We ran MS1 on tellurium-site bromine in ScSbTe in I4/mmm, #139 (1 in 10) (remark: doubtful) and found that its substitution energy is -0.60 eV.

We ran r2SCAN+D4+SOC on a (100)-oriented surface of In4AlP4Sb in Imm2, #44 (8.4 Å film) (remark: doubtful: it includes the strain energy of another functional's geometry) and found that its surface energy is 0.74 J/m2.

When Y2InN in Cmcm, #63 is calculated with PBEsol (remark: without LO-TO splitting), the highest zone-center phonon frequency is 405 cm-1.

We ran r²SCAN on neutral hydrogen in an interstitial position in K2RuBr6 in C2/m, #12 (36-atom cell) and found that its net spin moment of the cell is 7 μB and its largest spin moment on one atom is 1.460 μB.

We ran HSE06 on HfTi2SiC4 in P3m1, #156 and found that its formation energy is -0.25 eV/atom.

We ran PBEsol on Hf4ZnInC2 in P-6m2, #187 and found that its calculated band gap is 0.00 eV.

When the (11-20) surface of PbSn2S3 in P-3m1 (6.1 Å film) is calculated with sX-LDA, the calculated band gap is 0.00 eV.

We ran PET-OMAD-S (machine-learned potential) on Lu2HfIn5 in Cmmm and found that its volume is 22.8 Å³/atom.

We ran HSE12s on a (001)-oriented surface of TiNb2Ru6Al3 in Immm, #71 (19.4 Å film) (remark: doubtful: it includes the strain energy of another functional's geometry) and found that its surface energy is 2.91 J/m2.

When the (10-10) surface of Pt3GeBi5 in P31m (5.7 Å film) is calculated with HSE06, the work function is 4.09 eV.

We ran PBEsol on a (010)-oriented surface of Ni5Si2 in Cccm, #66 (11.0 Å film) and found that its work function is 4.62 eV.

We ran PBEsol on HfTi3VN5 in Cm, #8 and found that its density of states within about 0.4 eV of the Fermi level is 0.424 states/eV per atom.

When germanium-site indium in copper germanium sulphide in Cmc21, #36 (1 in 6) is calculated with LDA (remark: doubtful: it includes the strain energy of another functional's geometry), the substitution energy is -0.28 eV.

We ran HISS on cobalt-site platinum in TaNbRu5Co in P4/mmm, #123 (1 in 4) and found that its density of states within about 0.4 eV of the Fermi level is 0.759 states/eV per atom.

We ran HSE06 on the (100) surface of V3Mo4 in I4/mmm (6.1 Å film) (remark: doubtful: it includes the strain energy of another functional's geometry) and found that its surface energy is 3.49 J/m2.

When the (110) surface of In2TeS in Pmn21 (15.6 Å film) is calculated with rMS-RPBEl, the calculated smallest direct gap is 1.199 eV.

We ran HSE06 on Cs2RbK2LiBi2 in R3m and found that its transverse speed of sound in a polycrystal is 1.182 km/s and its elastic Debye temperature is 111.2 K.

We ran r2SCAN+SOC on Ta6SbAs8P3 in Cm, #8 (far pair) (remark: doubtful: it includes the strain energy of another functional's geometry) and found that its interaction energy of the pair (negative for attraction) is -0.041 eV.

When Ti5Ru7 in P-3m1 is calculated with LDA, the density of states within about 0.4 eV of the Fermi level is 1.127 states/eV per atom.

We ran PBEsol on the (100) surface of BaIrNiAs2 in I-4m2 (4.0 Å film) and found that its surface energy is 0.87 J/m2.

When a neutral indium vacancy in Sc2NiIn in P4/mmm, #123 (32-atom cell, from the pure elements) is calculated with PET-OMAD-S (machine-learned potential), the formation energy is 1.85 eV.

We ran r2SCAN+rVV10+SOC on a (100)-oriented surface of Rb2CaBr4 in C2/m, #12 (12.2 Å film) and found that its ionization energy is 6.08 eV.

When gallium-site germanium (site 1 of 3) in Ca2Pt3InGa4 in C222, #21 (1 in 12) is calculated with vdW-DF3-opt2 (remark: doubtful: it includes the strain energy of another functional's geometry), the substitution energy is 0.28 eV.

We ran PBEsol on LaRhNiSnSb in P4/nmm, #129 (remark: doubtful) and found that its density of states within about 0.2 eV of the Fermi level is 0.639 states/eV per atom.

We ran r²SCAN on a neutral Cr vacancy (site 2 of 4) in Ta3Cr8Ga in P3m1 (36-atom cell) and found that its mean outward shift of the defect site's first shell of neighbours is -0.100 Å and its largest shift of a host atom is 0.110 Å.

We ran AM05 on a (100)-oriented surface of ScGeTe in P4/nmm, #129 (13.4 Å film) and found that its calculated band gap is 0.00 eV.

We ran HISS on a (010)-oriented surface of Ba2In2Bi2P in C2/m, #12 (10.8 Å film) and found that its work function is 3.56 eV.

We ran r²SCAN on C substituting for N (site 5 of 8) in HfW3Mo4N8 in Pm (6.25% C) (remark: doubtful: the cells may differ in a second way, such as a distortion that only some of them made, so their differences needn't come from the stated change) and found that its density of states within about 0.4 eV of the Fermi level is 0.349 states/eV per atom.

We ran HSE06 on TiNi2Si3 in I4/mmm and found that its density of states within about 0.4 eV of the Fermi level is 0.329 states/eV per atom.

We ran r2SCAN+rVV10 on Sc3CoIn in P63/mmc, #194 (remark: doubtful: it includes the strain energy of another functional's geometry) and found that its formation energy is -0.33 eV/atom.

We ran PBEsol on tantalum-site antimony in TaPd in P4/nmm, #129 (1 in 16) and found that its density of states within about 0.4 eV of the Fermi level is 0.530 states/eV per atom.

When Mn substituting for B in Mg3BN3 in P63/mmc (1 in 6) is calculated with HSE06, the lattice constant a is 3.536 Å, the lattice constant c is 16.28 Å, the mean distance from the doped site to its 2 nearest neighbours is 1.790 Å and the change in volume per atom is 1.348 %.